Calculated properties

When Bi$_2$PdO$_4$ (I4cm) (cell and coordinates from the r²SCAN meta-GGA) is calculated with r2SCAN + Boltzmann transport with a constant relaxation time (remark: this method missed its lab check on Hall coefficients for a constant mean free path; it has a gap, or nearly one, in some functional, so may be no metal), the ordinary Hall coefficient R$_0$ at 295 K in a weak field parallel to a (negative for electron-like carriers) is 14.2 ×10⁻¹⁰ m³/C, the ordinary Hall resistivity per unit field ρ$_H$/B at 295 K for weak B along c (negative for electron-like conduction) is -55.7 ×10⁻¹⁰ m³/C and the ordinary Hall coefficient R$_0$ in the weak-field limit at 295 K, averaged over directions (negative for electron-like carriers) is -9.14 ×10⁻¹⁰ m³/C.
We ran PBEsol + Boltzmann transport with a constant relaxation time on YCoC$_2$ (Amm2) (r²SCAN geometry, a < b < c setting) (remark: the same calculation in r2SCAN missed its lab check on Hall coefficients for a constant mean free path; the mean Hall coefficient's sign depends on the scattering that is assumed) and found that its ordinary Hall coefficient R$_0$ at 295 K in a weak field parallel to a (negative for electron-like carriers) is 5.83 ×10⁻¹⁰ m³/C, its ordinary R$_H$ at 295 K (H ∥ b, low-field limit, negative if electron-like) is 2.19 ×10⁻¹⁰ m³/C, its ordinary Hall resistivity per unit field ρ$_H$/B at 295 K for weak B along c (negative for electron-like conduction) is -7.79 ×10⁻¹⁰ m³/C and its ordinary Hall coefficient R$_0$ in the weak-field limit at 295 K, averaged over directions (negative for electron-like carriers) is 0.076 ×10⁻¹⁰ m³/C.
We ran PBEsol + Boltzmann transport with a constant mean free path on Lu3Ni7B2 (P63/mmc) (r2SCAN structure) (remark: the same calculation in r2SCAN missed its lab check) and found that its ordinary Hall coefficient R$_0$ at 295 K in a weak field parallel to a (negative for electron-like carriers) is -3.83 ×10⁻¹⁰ m³/C, its ordinary Hall resistivity per unit field ρ$_H$/B at 295 K for weak B along c (negative for electron-like conduction) is -2.25 ×10⁻¹⁰ m³/C and its ordinary Hall coefficient R$_0$ in the weak-field limit at 295 K, averaged over directions (negative for electron-like carriers) is -3.30 ×10⁻¹⁰ m³/C.
We ran r2SCAN + SOC + Boltzmann transport with a constant mean free path on Ta$_2$CrB$_2$ (P4/mbm) (cell and coordinates from the r²SCAN meta-GGA) (remark: the same calculation in r2SCAN missed its lab check; a component's sign depends on the scattering that is assumed) and found that its ordinary Hall coefficient R$_0$ at 295 K in a weak field parallel to a (negative for electron-like carriers) is -0.493 ×10⁻¹⁰ m³/C, its ordinary Hall resistivity per unit field ρ$_H$/B at 295 K for weak B along c (negative for electron-like conduction) is -14.0 ×10⁻¹⁰ m³/C and its ordinary Hall coefficient R$_0$ in the weak-field limit at 295 K, averaged over directions (negative for electron-like carriers) is -5.00 ×10⁻¹⁰ m³/C.
We ran PBEsol + Boltzmann transport with a constant relaxation time on rock-salt LaSe (Fm-3m) (cell and coordinates from the r²SCAN meta-GGA) (remark: the same calculation in r2SCAN missed its lab check on Hall coefficients for a constant mean free path; without dispersion, so weakly bound layers or chains may lie too far apart) and found that its initial slope dρ_H/dB of the ordinary Hall resistivity at 295 K (negative if electron-like) is -3.14 ×10⁻¹⁰ m³/C.
We ran LAK + Boltzmann transport with a constant relaxation time on CaPd$_3$O$_4$ (Pm-3n) (cell and coordinates from the r²SCAN meta-GGA) (remark: the same calculation in r2SCAN missed its lab check on Hall coefficients for a constant mean free path; it has a gap, or nearly one, in some functional, so may be no metal) and found that its initial slope dρ_H/dB of the ordinary Hall resistivity at 295 K (negative if electron-like) is 39.6 ×10⁻¹⁰ m³/C.
We ran LAK + Boltzmann transport with a constant relaxation time on Hf$_2$PdSb$_3$ (P-4m2) (cell and coordinates from the r²SCAN meta-GGA) (remark: the same calculation in r2SCAN missed its lab check on Hall coefficients for a constant mean free path; so anisotropic that a polycrystal's value can lie far from the mean) and found that its ordinary Hall coefficient R$_0$ at 295 K in a weak field parallel to a (negative for electron-like carriers) is 6.05 ×10⁻¹⁰ m³/C, its ordinary Hall resistivity per unit field ρ$_H$/B at 295 K for weak B along c (negative for electron-like conduction) is -1.18 ×10⁻¹⁰ m³/C and its ordinary Hall coefficient R$_0$ in the weak-field limit at 295 K, averaged over directions (negative for electron-like carriers) is 3.64 ×10⁻¹⁰ m³/C.
We ran LAK + Boltzmann transport with a constant relaxation time on RhSn2 (I4/mcm) (r2SCAN structure) (remark: the same calculation in r2SCAN missed its lab check on Hall coefficients for a constant mean free path) and found that its ordinary Hall coefficient R$_0$ at 295 K in a weak field parallel to a (negative for electron-like carriers) is 3.51 ×10⁻¹⁰ m³/C, its ordinary Hall resistivity per unit field ρ$_H$/B at 295 K for weak B along c (negative for electron-like conduction) is 0.543 ×10⁻¹⁰ m³/C and its ordinary Hall coefficient R$_0$ in the weak-field limit at 295 K, averaged over directions (negative for electron-like carriers) is 2.52 ×10⁻¹⁰ m³/C.
When Mg3Cd (P63/mmc) (r2SCAN structure) is calculated with LAK + Boltzmann transport with a constant mean free path (remark: the same calculation in r2SCAN missed its lab check), the ordinary Hall coefficient R$_0$ at 295 K in a weak field parallel to a (negative for electron-like carriers) is 1.38 ×10⁻¹⁰ m³/C, the ordinary Hall resistivity per unit field ρ$_H$/B at 295 K for weak B along c (negative for electron-like conduction) is 2.12 ×10⁻¹⁰ m³/C and the ordinary Hall coefficient R$_0$ in the weak-field limit at 295 K, averaged over directions (negative for electron-like carriers) is 1.63 ×10⁻¹⁰ m³/C.
When Mg$_3$Pd (P6$_3$/mmc) (cell and coordinates from the r²SCAN meta-GGA) is calculated with r2SCAN + SOC + Boltzmann transport with a constant relaxation time (remark: the same calculation in r2SCAN missed its lab check on Hall coefficients for a constant mean free path; a component's sign depends on the scattering that is assumed), the ordinary Hall coefficient R$_0$ at 295 K in a weak field parallel to a (negative for electron-like carriers) is 0.102 ×10⁻¹⁰ m³/C, the ordinary Hall resistivity per unit field ρ$_H$/B at 295 K for weak B along c (negative for electron-like conduction) is 1.20 ×10⁻¹⁰ m³/C and the ordinary Hall coefficient R$_0$ in the weak-field limit at 295 K, averaged over directions (negative for electron-like carriers) is 0.467 ×10⁻¹⁰ m³/C.
We ran r2SCAN + Boltzmann transport with a constant mean free path on Ca$_2$Pd$_3$Sb$_4$ (I4/mmm) (cell and coordinates from the r²SCAN meta-GGA) (remark: this method missed its lab check; a component's sign depends on the scattering that is assumed; may not be converged; so anisotropic that a polycrystal's value can lie far from the mean) and found that its ordinary Hall coefficient R$_0$ at 295 K in a weak field parallel to a (negative for electron-like carriers) is 2.89 ×10⁻¹⁰ m³/C, its ordinary Hall resistivity per unit field ρ$_H$/B at 295 K for weak B along c (negative for electron-like conduction) is 1.01 ×10⁻¹⁰ m³/C and its ordinary Hall coefficient R$_0$ in the weak-field limit at 295 K, averaged over directions (negative for electron-like carriers) is 2.26 ×10⁻¹⁰ m³/C.
When CaCoSi (P4/nmm) (r2SCAN structure) is calculated with PBEsol + Boltzmann transport with a constant relaxation time (remark: the same calculation in r2SCAN missed its lab check on Hall coefficients for a constant mean free path; without dispersion, so weakly bound layers or chains may lie too far apart), the ordinary Hall coefficient R$_0$ at 295 K in a weak field parallel to a (negative for electron-like carriers) is 1.90 ×10⁻¹⁰ m³/C, the ordinary Hall resistivity per unit field ρ$_H$/B at 295 K for weak B along c (negative for electron-like conduction) is 1.26 ×10⁻¹⁰ m³/C and the ordinary Hall coefficient R$_0$ in the weak-field limit at 295 K, averaged over directions (negative for electron-like carriers) is 1.69 ×10⁻¹⁰ m³/C.
We ran LAK + Boltzmann transport with a constant mean free path on antiperovskite Ti$_3$InC (cell and coordinates from the r²SCAN meta-GGA) (remark: the same calculation in r2SCAN missed its lab check) and found that its initial slope dρ_H/dB of the ordinary Hall resistivity at 295 K (negative if electron-like) is 2.29 ×10⁻¹⁰ m³/C.
When B20 RhSi (P213) (r2SCAN structure) is calculated with HSE06 + Boltzmann transport with a constant relaxation time (remark: the same calculation in r2SCAN missed its lab check on Hall coefficients for a constant mean free path; the mean Hall coefficient's sign depends on the scattering that is assumed), the initial slope dρ_H/dB of the ordinary Hall resistivity at 295 K (negative if electron-like) is -71.6 ×10⁻¹⁰ m³/C.
We ran r2SCAN + SOC + Boltzmann transport with a constant relaxation time on LaPd5 (P6/mmm) (r2SCAN structure) (remark: the same calculation in r2SCAN missed its lab check on Hall coefficients for a constant mean free path) and found that its ordinary Hall coefficient R$_0$ at 295 K in a weak field parallel to a (negative for electron-like carriers) is 0.930 ×10⁻¹⁰ m³/C, its ordinary Hall resistivity per unit field ρ$_H$/B at 295 K for weak B along c (negative for electron-like conduction) is 2.15 ×10⁻¹⁰ m³/C and its ordinary Hall coefficient R$_0$ in the weak-field limit at 295 K, averaged over directions (negative for electron-like carriers) is 1.34 ×10⁻¹⁰ m³/C.
When LaPdAs (P6$_3$/mmc) (cell and coordinates from the r²SCAN meta-GGA) is calculated with PBEsol + Boltzmann transport with a constant relaxation time (remark: the same calculation in r2SCAN missed its lab check on Hall coefficients for a constant mean free path; the mean Hall coefficient's sign depends on the scattering that is assumed; so anisotropic that a polycrystal's value can lie far from the mean), the ordinary Hall coefficient R$_0$ at 295 K in a weak field parallel to a (negative for electron-like carriers) is 129 ×10⁻¹⁰ m³/C, the ordinary Hall resistivity per unit field ρ$_H$/B at 295 K for weak B along c (negative for electron-like conduction) is 94.9 ×10⁻¹⁰ m³/C and the ordinary Hall coefficient R$_0$ in the weak-field limit at 295 K, averaged over directions (negative for electron-like carriers) is 118 ×10⁻¹⁰ m³/C.